Pd$_7$Ga intermetallic in Fm$\bar{3}$m, on the lattice of Pd7Sn / rev-vdW-DF2 / DOS near E$_F$ (about ±0.2 eV): 1.433 states/eV per atom